First-principles data

Compound  Symmetry  Case  Theory  Result
Rb2HgSe2  C2/m  -  r²SCAN+rVV10  Wulff-shape surface energy Σγ_hkl A_hkl/ΣA_hkl 0.19 J/m^2; fractional area of the dominant set of symmetry-equivalent faces on the Wulff polyhedron 59 %; flatness of the minimum-surface-energy crystal shape 1.2; equilibrium crystal shape (ECS) elongation 1.01; energy of formation of a 5 nm nanocrystal -0.909 eV atom⁻¹
Be2GeTe4(210) slab  P-42c  -  r²SCAN+rVV10  γ_surf 0.57 J/m^2
Mo6PtZn3N2  R32  neutral nitrogen vacancy, under nitrogen-rich conditions  r²SCAN  formation energy 1.93 eV
ThMn7Pt24  Amm2  -  r²SCAN  crystallographic density Dx 17.70 g/cm3; energy above the convex hull of competing phases 106 meV per atom; cohesive energy per atom 5.64 eV atom⁻¹; density of states at the Fermi level 0.74 per eV per atom
TaNbSi  Pnma  -  r²SCAN  V/N 16.4 Å³ per atom
marcasite FeTe2  Pnnm  -  r²SCAN  net spin moment 0.00 μ_B/atom
ThFe4P2(110) slab  P42/mnm  -  r²SCAN  γ_surf 1.65 J/m^2
NaMn5Ir4As  P4/nmm  -  r²SCAN  bulk modulus 96 GPa